We ran DFT-PBEsol on interstitial O in a TiN(001)/m-HfO₂(010)/TiN(001) stack with an excess of 3.7 O per nm² (in the electrode, 2.3 Å from interface 1, 9.4×10¹³ cm⁻²) (remark: one site in one model; the defect moves or rebonds away from this site) and found that its Bader charge on O is -1.33 e.
We ran DFT-r2SCAN on O in an interstitial position (Oᵢ) in tetragonal MgF₂ (remark: the guest may have taken a host atom's site) and found that its Q_Bader(O), q = -2 is -1.67 e.
We ran DFT-HSE06 on the N site occupied by O in a stack of amorphous Al₂O₃ between two TiN(001) contacts (6-fold Ti-coordinated site in the electrode, 4.2 Å from interface 1, 8.6×10¹³ cm⁻²) (remark: one site in one model) and found that its Bader charge on O is -1.49 e.
We ran DFT-HSE06 on interstitial O in a stack of amorphous HfO2 between W(110) electrodes (3.4 Å inside the electrode from interface 1, 8.8×10¹³ per cm²) (remark: one site in one model) and found that its Bader charge on O is -1.38 e.
We ran DFT-HSE06 on the N site occupied by O in a stack of amorphous HfO₂ between two TaN(001) contacts with an extra 4.8 O per nm² (0.9 Å from the outermost atomic plane of the electrode at interface 1, coordinated by 1 Hf and 5 Ta, 8.0×10¹³ cm⁻²) (remark: one site in one model) and found that its Bader charge on O is -1.36 e.
When O interstitial in an electrode/dielectric/electrode stack of amorphous HfO₂ between Ti₃AlC(001) (in the electrode, 4.0 Å from interface 1, 7.2×10¹³ cm⁻²) is calculated with DFT-PBEsol (remark: one site in one model), the Bader charge on O is -1.60 e.
When O on Si's site in diamond cubic Si [Fd-3m] is calculated with DFT-r2SCAN (remark: may be far off, from a poor partition), the Q_Bader(O), q = 0 is -1.69 e and the Q_Bader(O), q = -1 is -1.71 e.
We ran DFT-HSE06 on Ti on Mo's site beside O on S's site in free-standing monolayer 2H-MoS2 (remark: such sites, shapes and spins missed their lab check) and found that its Bader charge of the O atom in charge state -2 is -1.13 e.